{"compound": "PbCrSi", "space_group": "#5", "method": "DFT-PBE", "magnetic moment [μB per atom]": 0.76}
{"compound": "VOBr", "system": "freestanding sheet", "method": "WC", "magnetic moment [μB per atom]": 0.67}
{"compound": "FeCoPtRh", "space_group": "Pmmm", "system": "on the lattice of FeCoPtNi", "method": "BLYP", "magnetic moment [μB per atom]": 1.11}
{"compound": "Cr4AlSnC2", "space_group": "#187", "method": "PBE+D2", "magnetic moment [μB per atom]": 0.13}
{"compound": "FePtPdNi", "space_group": "#160", "system": "biaxial ε_∥ = -2%, (10-10) plane", "method": "vdW-DF-cx", "magnetic moment [μB per atom]": 0.97}
{"compound": "Mn2Cd2N", "space_group": "Cmmm", "method": "DFT-PBEsol", "magnetic moment [μB per atom]": 0.00}
{"compound": "RhCo", "space_group": "R-3m", "system": "-1.5% biaxial strain in the (0001) plane", "method": "DFT-PBE", "magnetic moment [μB per atom]": 1.12}
{"compound": "Mn2Ni2Ir2O9", "space_group": "#165", "method": "PBE+U", "magnetic moment [μB per atom]": 0.67}
{"compound": "Ge2VSbTe5", "space_group": "#156", "system": "+1.6% (0001) biaxial strain, out-of-plane dimension fixed", "method": "revPBE", "magnetic moment [μB per atom]": 0.23}
{"compound": "Sr3ZrTiRuO9", "space_group": "#156", "system": "-0.8% uniaxial strain parallel to [0001]", "method": "DFT (r2SCAN)", "magnetic moment [μB per atom]": 0.13}
{"compound": "V2SnO6", "space_group": "#160", "method": "PBE+U", "magnetic moment [μB per atom]": 0.00}
{"compound": "SmO", "space_group": "Fm-3m", "system": "at 12 GPa", "method": "DFT (r2SCAN)", "magnetic moment [μB per atom]": 2.90}